Compound; Case; Method; Remark; Highest harmonic wavenumber of the defect's atoms, with the host held [cm-1]; Bader charge of that F [e]
F_O in low-density a-InGaZnO4 (5.24 g/cm³); Q = +1, fluoride ion, CN = 2, r(Ga–F) = 1.86/1.95 Å; r²SCAN; a learned potential made the glass; 502; -0.78